When TaNbIr2 in P4/mmm is calculated with r²SCAN, the Ta 5d PDOS at EF (states/eV/Ta atom) is 0.91, the Nb 4d PDOS at EF (states/eV/Nb atom) is 0.88 and the Ir 5d PDOS at EF (states/eV/Ir atom) is 0.38. When HfSnO₃ in R3̄, No. 148 is calculated with r²SCAN+rVV10, the me* is 1.10 m₀.